First-principles data

r²SCAN gives MoCoAs (Pnma) a minimum Co–As interatomic distance of 2.30 angstrom and a minimum Mo–As interatomic distance of 2.50 angstrom.
r2SCAN with spin–orbit coupling gives Cs5P2I (No. 140) a valence-band spin splitting of 0.00 meV, a spin-splitting parameter α of the valence band of 0.00 eV Å, a spin splitting of the conduction band of 0.00 meV and a CB spin-splitting coefficient α of 0.00 eV Å.
r²SCAN gives NaBO2 (R-3c) a second-order elastic constant C11 of 116 GPa, a second-order elastic constant C12 of 50.6 GPa, a second-order elastic constant C13 of 33.6 GPa, a second-order elastic constant C33 of 56.2 GPa, a second-order elastic constant C44 of 16.0 GPa and a second-order elastic constant C14 of -1.8 GPa.
r2SCAN+rVV10 shifted to the HSE06 gap predicts that C12H12Cl2CuN4O10 (No. 2) has a long-wavelength limit of the optical refractive index n_∞ of 1.69, a high-frequency dielectric constant of 2.86, a real part of the complex refractive index at 589 nm of 1.72, a zero-frequency electronic birefringence Δn(0) of 0.288, an optical anisotropy Δn (589 nm) of 0.313 and an Abbe number V_d of 34.